Q: What does ωB97M-V//ωB97X-D3(BJ) give for the gas-phase dissociation ZrPhCl3⁺ → ZrPhCl2 + Cl⁺ (remark: not checked against measurements)?
A: The dissociation energy (T = 0 K) is 9.14 eV.

Task: estimate the ωB97M-V//ωB97X-D3(BJ) result for the breakup of the free negative ion POCl$_{2}$⁻ into POCl⁻ and Cl fragments (remark: not checked against measurements).
Answer: dissociation energy (T = 0 K) 4.00 eV